[TM] WTiK2N4 (I-4, tetragonal), neutral Ti(W), 40-atom cell, μi = μi(pure element) (remark: doubtful: it includes the strain energy of another functional's geometry): ΔEf = 1.7 eV
[vdW-DF-cx] Ga2ZnGeO6 (P-3m1, trigonal), neutral Ga(Zn), 40-atom cell, μi = μi(pure element) (remark: doubtful: it includes the strain energy of another functional's geometry): ΔEf = -0.9 eV
[r2SCAN] ordered Sn0.5Ge2.5N4 (I-4, tetragonal), neutral Sn(Ge) (site 2 of 2), 28-atom cell, μi = μi(pure element): ΔEf = 0.5 eV
[r2SCAN+SOC] Hf3Zr3NiSb2 (P31m), neutral Sb vacancy, 27-atom cell, from the pure elements (remark: doubtful: it includes the strain energy of another functional's geometry): ΔEf = 4.6 eV
[PBEsol] AlGaBN3 (Cc, monoclinic), neutral Al(B), 36-atom cell, μi = μi(pure element): ΔEf = -0.5 eV
[GAM] Au8In (C2/m), neutral C interstitial, 27-atom cell, In-rich (remark: doubtful: it includes the strain energy of another functional's geometry): ΔEf = 6.0 eV
[r2SCAN+rVV10] ordered CdS0.75Se0.25 (Pm, monoclinic), neutral V(Se), 32-atom cell, μi = μi(pure element): ΔEf = 2.8 eV
[PET-OMAD-S (machine-learned potential)] W5Ta6Ti (Immm, orthorhombic), neutral Ti(Ta) (next to 1 Ti and 7 W), 24-atom cell, μi = μi(pure element): ΔEf = 0.3 eV
[PBEsol] Al2GaIn3P6 (Pm, monoclinic), neutral Ga(Al) (site 1 of 2), 24-atom cell, μi = μi(pure element): ΔEf = 0.4 eV
[SevenNet-0 (machine-learned potential)] La8SiBi5 (I-4, tetragonal), neutral Si(Bi) (site 2 of 2), 28-atom cell, μi = μi(pure element): ΔEf = 0.6 eV
[optB86b-vdW] AgPd14Hf (P4/mmm, tetragonal), neutral V(Pd) (site 1 of 5), 32-atom cell, μi = μi(pure element) (remark: doubtful: it includes the strain energy of another functional's geometry): ΔEf = 1.7 eV
[LDA] Cu11CaSi (P-1, triclinic), neutral V(Cu) (next to 1 Ca, 12 Cu and 1 Si), 26-atom cell, μi = μi(pure element) (remark: doubtful: it includes the strain energy of another functional's geometry): ΔEf = 1.5 eV
[PET-OMAD-S (machine-learned potential)] RuLa2N3 (Immm, orthorhombic), neutral V(N) (next to 2 Ru), 30-atom cell, μi = μi(pure element): ΔEf = 0.1 eV
[mBEEF] CaBi2ZrO6 (R3), neutral O vacancy (4-fold site), 30-atom cell, from the pure elements (remark: doubtful: it includes the strain energy of another functional's geometry): ΔEf = 4.4 eV
[r2SCAN+SOC] La3CdAlS7 (P63), neutral Cd interstitial, 24-atom cell, from the pure elements (remark: doubtful: it includes the strain energy of another functional's geometry): ΔEf = 2.9 eV
[HSE06] AlAg5Au2 (Pbam, orthorhombic), neutral Al(Ag) (site 1 of 3), 32-atom cell, μi = μi(pure element) (remark: doubtful: it includes the strain energy of another functional's geometry): ΔEf = -0.2 eV
[MACE-MPA-0 (machine-learned potential)] Ni2Pt2Co (I4mm, tetragonal), neutral V(Pt) (next to 4 Co, 4 Ni and 4 Pt), 25-atom cell, μi = μi(pure element): ΔEf = 1.8 eV
[SCAN+rVV10] ordered Sc0.75Ga0.25N (C2/m, monoclinic), neutral V(N) (next to 1 Ga and 5 Sc), 32-atom cell, μi = μi(pure element) (remark: doubtful: it includes the strain energy of another functional's geometry): ΔEf = 4.0 eV
[PBEsol] HfSc2SiO7 (Cm, monoclinic), neutral V(O) (site 5 of 5), 44-atom cell, μi = μi(pure element): ΔEf = 6.4 eV
[HSE06] RhIrMnTa (I-4m2, tetragonal), neutral Rh(Ir), 32-atom cell, μi = μi(pure element) (remark: doubtful: it includes the strain energy of another functional's geometry): ΔEf = 0.0 eV
[r2SCAN+rVV10] Pb6SSe3Te2 (C2/m, monoclinic), neutral Se(Pb) (site 2 of 2), 36-atom cell, μi = μi(pure element) (remark: doubtful): ΔEf = 1.9 eV
[r2SCAN] CoRb3H6 (Fm-3m, cubic), neutral Rb(i), 40-atom cell, μi = μi(pure element) (remark: doubtful: it includes the strain energy of another functional's geometry): ΔEf = 4.9 eV
[PBEsol] ordered In0.375Ga0.625N (Cm, monoclinic), neutral H(i), 32-atom cell, μi = μi(pure element): ΔEf = 1.5 eV
[r2SCAN] Zn5HgS3Se3 (Pmm2, orthorhombic), neutral V(Se) (site 1 of 3), 24-atom cell, μi = μi(pure element): ΔEf = 1.8 eV
[PBEsol] Zn4AuIr2 (Cmmm, orthorhombic), neutral V(Zn) (11-fold site), 28-atom cell, μi = μi(pure element): ΔEf = 2.3 eV
[HSE06] Cu2Pd5Sb (Fmmm, orthorhombic), neutral Sb(Pd) (site 2 of 3), 32-atom cell, μi = μi(pure element) (remark: doubtful: it includes the strain energy of another functional's geometry): ΔEf = 0.3 eV
[PET-OMat-S (machine-learned potential)] ordered InAs0.4Sb0.6 (C2/m, monoclinic), neutral V(In) (site 3 of 3), 30-atom cell, μi = μi(pure element): ΔEf = 0.4 eV
[MACE-MPA-0 (machine-learned potential)] Al10Cu2MoW3 (P4/mmm, tetragonal), neutral V(W) (next to 8 Al and 4 Cu), 32-atom cell, μi = μi(pure element): ΔEf = 1.5 eV
[PBEsol] SnLaSe (I4/mmm, tetragonal), neutral V(Se), 30-atom cell, μi = μi(pure element): ΔEf = 3.1 eV
[SevenNet-0 (machine-learned potential)] Zr3TaC2N2 (R-3m), neutral C vacancy, 32-atom cell, from the pure elements: ΔEf = 1.5 eV
[HSE06] Cu4Ba3P4 (P-3m1, trigonal), neutral V(P) (4-fold site), 33-atom cell, μi = μi(pure element) (remark: doubtful: it includes the strain energy of another functional's geometry): ΔEf = -0.4 eV
[PBEsol] Zr2FeNi9 (P4/mmm), neutral Zr-on-Ni antisite (site 4 of 4), 48-atom cell, from the pure elements: ΔEf = 0.9 eV